Calculated properties

[GGA-PBEsol] BiRhSr (010) surface (space group P2_1/m, no. 11), 4.5-Å-thick slab: surface energy = 0.83 J/m²
[PET-OMat-S (machine-learned potential)] BeTl2GeTe4 (space group I-42m), (001) surface, 6.5 Å film: surface energy = 0.37 J/m²
[r2SCAN+D3(BJ)-ATM] BaCaC2O6 (space group P21/m), (010) surface, 7.8 Å film (remark: doubtful: it includes the strain energy of another functional's geometry): surface energy = 0.93 J/m²
[r2SCAN+SOC] Cu8Ge (100) surface (space group I4/mmm, no. 139), 3.8-Å-thick slab (remark: doubtful: it includes the strain energy of another functional's geometry): surface energy = 1.73 J/m²
[PET-MAD-S 1.6 (machine-learned potential)] Al5Rh2Hf (100) surface (space group I4/mmm, no. 139), 10.1-Å-thick slab: surface energy = 2.03 J/m²
[HSE] Zr6PtPd (space group I4/mmm), (100) surface, 9.3 Å film (remark: doubtful: it includes the strain energy of another functional's geometry): surface energy = 1.63 J/m²
[HSE] Sn2CaTe3 (11-20) surface (space group P-3m1, no. 164), 8.9-Å-thick slab: surface energy = 0.29 J/m²
[HSE] NbZr2HfN4 (11-20) surface (space group R3m, no. 160), 7.9-Å-thick slab (remark: doubtful: it includes the strain energy of another functional's geometry): surface energy = 2.68 J/m²